Q: What does r²SCAN give for near-interface trivalent silicon (two Si back bonds, one O back bond), HfO<sub>2</sub>/SiO<sub>2</sub> bilayer on Si(001) (0.6 Å into the Si from interface 1, the upper (001) face of Si against SiO2, total charge 0, reaction: Si-H → bare Si + H in a nearby bond) (remark: one path at one site in one model; the products have a lower arrangement; only H's modes are counted; the same calculation in HSE06 missed its lab check)?
A: The zero-point correction to the forward barrier (with hydrogen) is -0.065 eV, the zero-point correction to the forward barrier (with deuterium) is -0.046 eV, the zero-point correction to the reverse barrier (with hydrogen) is -0.060 eV, the zero-point correction to the reverse barrier (with deuterium) is -0.043 eV, the zero-point correction to the reaction energy (with hydrogen) is -0.005 eV and the zero-point correction to the reaction energy (with deuterium) is -0.004 eV.